DFT results

HfAl (space group Cmcm), Hf_Al–V_Al defect complex | RPBE + transition-state theory with r2SCAN vibrations (remark: the same calculation in r2SCAN missed its lab check on diffusion in compounds) | log10 of the defect's own diffusion coefficient in cm²/s at 300 °C (along c): -10.8
the Si vacancy on Si-terminated C49 TiSi2(010), ideal cut, lowest-energy termination | r2SCAN + transition-state theory with r2SCAN vibrations (remark: this method missed its lab check on pure metals' adatoms; this ideal face wouldn't be stable in equilibrium) | log10 of the defect's own diffusion coefficient in cm²/s at 300 °C (across [100]): -7.9 | log10 of the surface mass-transport diffusivity δD in cm³/s at 100 °C (across [100], stoichiometric crystal): -24.8 | log10 of the surface mass-transport diffusivity δD in cm³/s at 300 °C (across [100], stoichiometric crystal): -20.2 | log10 of the surface mass-transport diffusivity δD in cm³/s at 400 °C (across [100], stoichiometric crystal): -19.0
Al adatom on Al/Ni-terminated D513 Ni2Al3(01-11), unreconstructed, termination with the lowest surface energy | r2SCAN + transition-state theory with r2SCAN vibrations (remark: this method missed its lab check on pure metals' adatoms; this ideal face wouldn't be stable in equilibrium) | log10 of the defect's own diffusion coefficient in cm²/s at 300 °C (along [100]): -6.9 | log10 of the surface mass-transport diffusivity δD in cm³/s at 100 °C (along [100], stoichiometric crystal): -20.8 | log10 of the surface mass-transport diffusivity δD in cm³/s at 300 °C (along [100], stoichiometric crystal): -17.2 | log10 of the surface mass-transport diffusivity δD in cm³/s at 400 °C (along [100], stoichiometric crystal): -16.2
iridium monosilicide (space group Pnma), Ir monovacancy (V_Ir) | PBEsol + transition-state theory with r2SCAN vibrations (remark: the same calculation in r2SCAN missed its lab check on diffusion in compounds; the perfect crystal would probably distort at 0 K; a lower path may exist; the crystal distorts easily, so it may depend on the cell; an unusually small prefactor, for which the harmonic approximation is untested) | log10 of the defect's own diffusion coefficient in cm²/s at 300 °C (along b): -29.4
single Si adatom on C49 HfSi2(001) with mixed Hf/Si termination, ideal, unreconstructed surface | r2SCAN + transition-state theory with r2SCAN vibrations (remark: this method missed its lab check on pure metals' adatoms; a lower path may exist; uses lower magnetic states in which it wasn't relaxed; this ideal face wouldn't be stable in equilibrium) | log10 of the defect's own diffusion coefficient in cm²/s at 300 °C (across [100]): -15.9
silicon adatom on a (001)-oriented, Si-terminated surface of MnP-structure RhSi, unreconstructed, termination with the lowest surface energy | r2SCAN + transition-state theory with r2SCAN vibrations (remark: this method missed its lab check on pure metals' adatoms; its lowest form is Si vacancy plus 2 × Si adatom; a lower path may exist; a lower form of the defect may exist; this ideal face wouldn't be stable in equilibrium) | log10 of the defect's own diffusion coefficient in cm²/s at 300 °C (across [010]): -12.0
adsorbed silicon atom on the Si-terminated surface of (021)-oriented C49 ZrSi2, ideal, unreconstructed surface | RPBE + transition-state theory with r2SCAN vibrations (remark: the same calculation in r2SCAN missed its lab check on pure metals' adatoms; a lower path may exist; another, rearranged cut of this plane is lower; this ideal face wouldn't be stable in equilibrium) | log10 of the defect's own diffusion coefficient in cm²/s at 300 °C (across [100]): -11.8
surface vacancy on fcc Ir(210), ideal, unreconstructed surface | r2SCAN + transition-state theory with r2SCAN vibrations (remark: this method missed its lab check on pure metals' adatoms; this ideal face wouldn't be stable in equilibrium) | log10 of the defect's own diffusion coefficient in cm²/s at 300 °C (along [001]): -13.1